{"compound": "Ag1 Ba1 Na1 Se4 Sn1", "space_group": "#82", "method": "PBEsol+SOC", "computed band gap [eV]": 0.68}